Pd3BiH [#221] by r2SCAN+rVV10 → volume per atom 14.2 Å³/atom
Li2ZnSb [#225] by r2SCAN → volume per atom 17.4 Å³/atom